Computed values

formula & case & theory & highest harmonic vibrational frequency [1/cm] \\
\hline
[Hf(C3H4O3)(OH)4]²⁻ in aqueous solution & distorted octahedral, singlet, ligand bound by 1 alcohol O and 1 carboxyl O; ligand, in any protonation state: L-lactate & B3LYP-D4/C-PCM with no outer waters & 3842 \\
[NbOBr(OH)2(H2O)2] (solvent: water) & six-coordinate, distorted octahedral, singlet spin state & B3LYP-D4/C-PCM with no outer waters & 3827 \\
[Sr(C4H4O6)(H2O)6] (solvent: water) & dodecahedral, singlet, ligand bound by 2 carboxyl O, protonated at alcohol O ×2; ligand, in any protonation state: L-tartrate & B3LYP-D4/C-PCM with no outer waters & 3853 \\
[RuO2(C6H6O7)(H2O)] (solvent: water) & trigonal bipyramidal, triplet, ligand bound by 1 alcohol O and 1 carboxyl O, protonated at carboxyl O ×2; ligand, in any protonation state: citrate & B3LYP-D4/C-PCM with no outer waters & 3768 \\
[Sc(C2O4)(OH)(H2O)4] (solvent: water) & pentagonal bipyramidal, singlet, ligand bound by 2 carboxyl O; ligand, in any protonation state: oxalate & B3LYP-D4/C-PCM with no outer waters & 3844 \\